{"compound": "an isolated pair of neutral Mo and Ru atoms", "system": "lowest electronic state found, classical scattering by the repulsive part of the potential, by centre-of-mass energy", "method": "scalar-relativistic r²SCAN", "remark": "not checked against measurements", "momentum-transfer cross section (at 100 eV) [Å²]": 4.39, "momentum-transfer cross section (at 300 eV) [Å²]": 2.97, "momentum-transfer cross section (at 1000 eV) [Å²]": 1.76, "momentum-transfer cross section (at 3000 eV) [Å²]": 0.942}